First-principles data

formula  space group  method  result
Ba4SrAu3  Cc  r2SCAN  N(E_F) including spin-orbit coupling 0.66 per eV per atom
Ca3Zn2Bi4  C2/m  r2SCAN+rVV10  N(E_F) including spin-orbit coupling 0.20 per eV per atom
tetragonal Mn2Pu3N6  I4/mmm  r2SCAN  N(E_F) including spin-orbit coupling 0.67 per eV per atom
Nb3VW4  P4/mmm  r2SCAN  N(E_F) including spin-orbit coupling 0.65 per eV per atom; binding energy per atom relative to free atoms (SOC included) 6.77 eV/atom
BiThNTe2  P4/nmm  r2SCAN+rVV10  N(E_F) including spin-orbit coupling 0.05 per eV per atom
W2Mn3Fe  P63/mmc  r2SCAN  N(E_F) including spin-orbit coupling 0.61 per eV per atom; binding energy per atom relative to free atoms (SOC included) 4.79 eV/atom
rhombohedral Fe6Pd12Au  R-3  r2SCAN  N(E_F) including spin-orbit coupling 0.62 per eV per atom
cubic Cr2Pt6B  Fm-3m  r2SCAN  N(E_F) including spin-orbit coupling 0.76 per eV per atom; binding energy per atom relative to free atoms (SOC included) 5.21 eV/atom
monoclinic Ba8InSn2  C2/m  r2SCAN  N(E_F) including spin-orbit coupling 0.32 per eV per atom
hexagonal Hf2Co12Si7  P-6  r2SCAN  N(E_F) including spin-orbit coupling 0.55 per eV per atom; binding energy per atom relative to free atoms (SOC included) 5.24 eV/atom
monoclinic Tl2ThPuSe4  P2/m  r2SCAN+rVV10  N(E_F) including spin-orbit coupling 0.46 per eV per atom
Y5Ir2Ge  I4/mcm  r2SCAN  N(E_F) including spin-orbit coupling 0.86 per eV per atom